Calculated properties

Task: estimate the DD-PBE0 on HSE06 geometries result for P on Ga's site in zinc-blende GaP in F-43m (charge +1, spin 1/2, about C3v symmetry, nucleus: P with 3 Ga at 2.34 to 2.35 Å and 1 P at 2.57 Å, with the most spin).
Answer: integrated spin magnetization in the atom's Voronoi volume 0.364 electrons

Q: What does r²SCAN ΔSCF on r²SCAN+rVV10 geometries give for a C atom (bonded to 3 H and N; one of 3 alike) of intact adsorbed NMe3 on amorphous SiO2 with a surface fluorine density of 4.1 nm⁻² (0.69 nm⁻² coverage) (remark: not checked against measurements; one small patch, and a learned potential made the glass; the surface is metastable, as it has a lower form)?
A: The core-level C 1s binding-energy shift (relative to C bonded to 3 H and N in gaseous NMe3) is 1.03 eV, the initial-state part of the C 1s shift (relative to C bonded to 3 H and N in gaseous NMe3) is 1.67 eV and the final-state (screening) part of the C 1s shift (relative to C bonded to 3 H and N in gaseous NMe3) is -0.64 eV.

Q: What does rev-vdW-DF2 give for Si3H8* → SiH3SiH2SiH2* + H* on the Si-terminated MnP-type RhSi(011) surface (b < a < c setting) with 12.6 Si nm⁻² preadsorbed (slab area 1.58 × 10⁻¹⁴ cm² per cell) (remark: not checked against measurements; the search may have missed a lower arrangement of the layer)?
A: The ΔE_r (each adsorbed species calculated separately) is -0.75 eV.

Task: estimate the DFT (r2SCAN) result for Ga substituting for In at the In core of a 90° Shockley partial in indium phosphide in F-43m, #216 (Burgers vector 1/6⟨112⟩, line along ⟨110⟩, glide plane (111), core structure: glide set, with the double-period reconstruction, one defect per 16.7 Å of line) (remark: this method missed its lab check in Si).
Answer: defect–dislocation interaction energy, attraction counted as positive, Fermi energy 0.54 eV above the valence band edge 0.21 eV and defect–dislocation interaction energy, attraction counted as positive, Fermi energy 1.03 eV above the valence band edge 0.17 eV

Task: estimate the HSE06-D3(BJ)//r²SCAN+rVV10 result for the reaction Hf(CO)2* + 4 F* → Hf vacancy + HfF4(CO)2(g) at a top Hf atom (originally bonded to 6 F) on amorphous HfOF2 model (periodic surface cell, 1.39 nm² in area) (remark: not checked against measurements; a state may be metastable; one site of one small amorphous model).
Answer: E_des of the etch product 2.70 eV

Task: estimate the LAK on r²SCAN geometries result for a Zn atom (bonded to 5 O; 3.79 Å from the defect) at an O vacancy (charge +2; the missing O was bonded to 2 In, 1 Ga and 1 Zn; nearest metals Zn at 2.3 Å, Ga at 2.3 Å, In at 2.4 Å, In at 2.4 Å and Zn at 3.7 Å) in amorphous InGaZnO4 generated with a cooling rate of 3 K/ps (remark: such values missed their lab check; a learned potential made the glass).
Answer: C_Q (e²qQ/h) of ⁶⁷Zn -34.8 MHz

Q: What does transition-state theory on PBEsol give for a single Mg adatom on Hf(0001) (remark: the same calculation in r2SCAN+rVV10 missed its lab check on barriers)?
A: The surface-diffusion hop rate per path, lowest-barrier direction, 25 °C is 8.2e+10 s⁻¹.

Task: estimate the DFT (r2SCAN) result for an O atom (neighbours In at 2.08 Å (which has 5 O), In at 2.09 Å (5 O), In at 2.15 Å (5 O)) in amorphous oxide of In and Ga in the atomic ratio 1:2 (quenched, defect-free, sample ID 3) (remark: not checked against measurements; a learned potential made the glass).
Answer: O 1s binding energy shift in the initial-state approximation, relative to the O mean in the pristine film -0.41 eV

Q: What does DFT (r2SCAN) give for interstitial H near the interface of ZrO2/SiO2 on Si(001) (2.0 Å into the amorphous ZrO2 from interface 3, the second interface of SiO2 with ZrO2, bonded to 1 O at charge +1, bonded to 2 Zr at charge -1) (remark: one site in one model; shallow levels aren't counted; its depth differs with its charge)?
A: The preferred charge state for a Fermi level at the Si valence-band edge is 1 e and the stable charge state at the Si CBM is -1 e.

Q: What does r²SCAN with half a core hole give for an O atom (of a hydroxyl; neighbours In at 2.07 Å (which has 5 O), In at 2.15 Å (6 O); H at 0.989 Å; 0.99 Å from the defect) at interstitial H (charge +1; as a hydroxyl; nearest metals Zn at 2.4 Å, In at 2.6 Å, In at 2.7 Å, In at 2.7 Å and Zn at 3.0 Å) in amorphous oxide of In and Zn in the atomic ratio 2:1 (1 eV broadening, energies calibrated against the measured ZnO peak) (remark: not checked against measurements; a learned potential made the glass; includes a lasting rearrangement of the glass)?
A: The absolute height of the 1st of 2 peaks in the oxygen K-edge absorption spectrum is 0.83 Mb and the cross section at the 2nd of 2 maxima in the O K-edge NEXAFS is 1.35 Mb.

Task: estimate the HSE06 on r²SCAN geometries result for a Zn atom (neighbours O at 1.93, 2.00, 2.06 and 2.11 Å; nearest metal Zn at 2.70 Å; 3.72 Å from the defect) at an O vacancy holding one H (charge 0; as H on metal; the missing O was bonded to 1 Ga and 3 Zn; nearest metals Ga at 2.0 Å, Zn at 2.0 Å, Zn at 2.5 Å, Zn at 2.5 Å and Zn at 2.8 Å) in amorphous Ga-Zn oxide (Ga:Zn = 1:2) (remark: a learned potential made the glass; this form is never the stable one in HSE06).
Answer: site-projected s spin magnetisation (PAW sphere) 0.002 electrons, on-site p spin magnetisation within the PAW radius 0.003 electrons and spin-up minus spin-down d occupation in the atom's PAW sphere 0.002 electrons

Task: estimate the binary-encounter-Bethe (BEB) theory on G0W0 levels//ωB97X-D3(BJ) result for gaseous AlMe2(NMe2) (name: (dimethylamido)dimethylaluminium) (remark: not checked against measurements).
Answer: position of the maximum in the electron ionisation cross-section 70 eV

Task: estimate the hybrid DFT (HSE06) result for V_O–S complex near the a-HfO2/a-SiO2 interface (in the amorphous HfO2, 0.3 Å away from interface 1) (remark: one site in one model; the passivant doesn't stay bonded at the defect; includes a wider rearrangement of the stack; an unsure charge correction; this method missed its lab check).
Answer: +6/0 CTL referenced to the VBM of amorphous HfO2 1.65 eV

Q: What does r²SCAN ΔSCF on HSE06 geometries give for an N atom (bonded to 1 Al at 1.90 Å and 3 Ga at 1.95 to 2.00 Å; 3.1 Å from the defect's centre; 1.6 Å into the Al0.25Ga0.75N from the interface at the N face (000-1) of GaN) at an N vacancy (charge 0; spin moment 1 μB; 1.6 Å into the Al0.25Ga0.75N from the interface at the N face (000-1) of GaN) in a stack of commensurately strained Al0.25Ga0.75N on (0001) GaN (remark: atoms' shifts narrowly missed their lab check; one small model of the interface; the alloy is an ordered stand-in; the mean of any spin-split line; includes this model's interface dipole)?
A: The N 1s core-level shift relative to the mean binding energy inside defect-free GaN is -0.14 eV.

Task: estimate the rev-vdW-DF2 result for the reaction AlBr* → Al* + Br* on Al-terminated D023-ZrAl3(110) (remark: this method missed its lab check).
Answer: transition-state energy relative to the adsorbed reactant 0.23 eV and transition-state level on the energy profile, with the gas-phase reactant as zero -1.69 eV

Task: estimate the HSE06 on r²SCAN geometries result for an O atom (bonded to 2 In and 2 Zn; 2.94 Å from the defect) at interstitial H (charge +1; as a hydroxyl; nearest metals Zn at 2.4 Å, Zn at 2.5 Å, Zn at 2.5 Å, In at 2.6 Å and Zn at 2.6 Å) in amorphous oxide of In and Zn in the atomic ratio 1:2 (remark: such values missed their lab check; a learned potential made the glass).
Answer: nuclear quadrupole coupling constant C_Q of ¹⁷O 2.06 MHz

Q: What does RPBE//rev-vdW-DF2 give for CH4* → CH3* + H*, Al/Cu-terminated η2-CuAl(001), axes b < c < a (remark: not checked against measurements)?
A: The ΔE_r (each adsorbed species calculated separately) is 0.10 eV.

Q: What does ωB97M-V/SMD//B3LYP-D4 give for aqueous SiF3-SiF3 (before any attack on the bond shown by the dash)?
A: The Wiberg bond index (WBI) for the Si-Si bond to the departing group is 0.83, the IAO atomic charge at the Si centre is 1.69 e, the charge of the departing Si atom in the intrinsic atomic orbital basis is 1.69 e, the highest occupied orbital eigenvalue ε_H is -12.473 eV and the E(LUMO) (may correspond to a diffuse state) is 0.838 eV.

Task: estimate the ωB97X-D3(BJ) result for the ligand redistribution WHCl4(g) + SiH4(g) → WH2Cl3(g) + SiH3Cl(g).
Answer: interatomic distance R(Si-Cl) of the newly created bond in the second product 2.05 Å, Mayer bond order of the new Si-Cl bond in the second product 1.13 and Hirshfeld charge of the silicon atom in the second product 0.34 e

Q: What does HSE06 on r²SCAN geometries give for a Zn atom (bonded to 3 O; to 4 O without the defect; 1.44 Å from the defect) at an O vacancy (charge 0; the missing O was bonded to 2 In and 2 Zn; nearest metals Zn at 1.4 Å, Zn at 1.5 Å, In at 2.4 Å, In at 2.6 Å and Zn at 3.6 Å) in amorphous oxide with a metal composition of In:Ga:Zn = 3:1:1 (remark: such values missed their lab check; a learned potential made the glass; the sign means little, as η is near 1)?
A: The C_Q (e²qQ/h) of ⁶⁷Zn is -18.6 MHz.

Q: What does ωB97M-V/SMD//B3LYP-D4 give for hydrolytic Si–N scission by the acid H3O⁺(aq) in a SiF3-NHSi(NH2)3 cluster representing silicon nitride (3 additional explicit water molecules, 1 M etchant, associative mechanism) (remark: this method missed its lab check)?
A: The relative electronic energy of intermediate 3 (adduct, separated reactants as zero) is -117.4 kJ mol⁻¹, the E_el(TS4, Si–N cleavage) − E_el(separated reactants) is -105.8 kJ mol⁻¹ and the ΔE_elec of the product complex vs. separated reactants is -148.3 kJ mol⁻¹.

Q: What does LAK on r²SCAN geometries give for an O atom (bonded to 4 In at 2.17 to 2.37 Å) in amorphous In2O3 (defect-free, quenched sample 5) (remark: such values missed their lab check; a learned potential made the glass)?
A: The nuclear quadrupole coupling constant C_Q of ¹⁷O is -2.64 MHz.

Task: estimate the RPBE//rev-vdW-DF2 result for AlH3(N(CH3)3) adsorbed on Al-terminated Al3Ti(110) precovered with 3.6 N(CH3)2 per nm² (1.4 nm² cell) (remark: the same calculation in rev-vdW-DF2 missed its lab check on clean surfaces; an adsorbed state may be short-lived; it may split as it lands; it binds differently on the clean surface).
Answer: ΔE_ads relative to the clean surface (positive = weaker adsorption) 0.80 eV

Q: What does r²SCAN ΔSCF give for a Ga atom (neighbours O at 1.82, 1.84, 1.85 and 1.85 Å; nearest metal Ga at 2.94 Å; 2.8 Å from the defect) at interstitial H (charge +1; as a hydroxyl; nearest metals Ga at 2.4 Å, Zn at 2.7 Å, Ga at 2.8 Å, Zn at 2.8 Å and Ga at 3.4 Å) in amorphous oxide of Ga and Zn in the atomic ratio 1:1 (remark: not checked against measurements; a learned potential made the glass; without the cell's charged background, about 0.2 eV higher per unit of positive charge)?
A: The ΔBE(Ga 2p) relative to the Ga mean in the defect-free film is 0.27 eV.